formula & system & theory & remark & vertical emission energy if radiative (electron capture at charge 0) [eV] & vertical photoionization energy (electron release from charge -1) [eV] & vertical emission energy if radiative (hole capture at charge -1) [eV] & vertical photoionization energy (hole release from charge 0) [eV] \\
\hline
4H-carborundum & vacancy–fluorine defect pair (Va(C)–F(C)), on the quasi-cubic site of C and the quasi-cubic site of C, net spin 1 μB at charge 0 and 0 μB at charge -1 & hybrid DFT (HSE06) & such energies were too low in their lab check & 0.33 & 1.57 & 1.57 & 2.81 \\